DFT results

LDA run on VB3 [R-3m] (remark: doubtful: it includes the strain energy of another functional's geometry) finished: energy of formation = -0.6 eV per atom
HSE06 run on ordered AgIn0.5Al0.5S0.5Se1.5 [P1] finished: energy of formation = -0.7 eV per atom
LDA run on Ca2AgBiSe4 [P2/m] finished: energy of formation = -1.1 eV per atom
optPBE-vdW run on La2Y3LuO9 [P3m1] (remark: doubtful: it includes the strain energy of another functional's geometry) finished: energy of formation = -3.7 eV per atom
r²SCAN run on ZrTaN2 [Pmma] finished: energy of formation = -1.5 eV per atom
PBEsol run on SnLaCuAsP [Cm] finished: energy of formation = -0.5 eV per atom
HSE06 run on MnCoNiAu6 [Cm] (remark: doubtful: it includes the strain energy of another functional's geometry) finished: energy of formation = -0.1 eV per atom
PBEsol run on MgHg4SeTe4 [R3m] finished: energy of formation = -0.3 eV per atom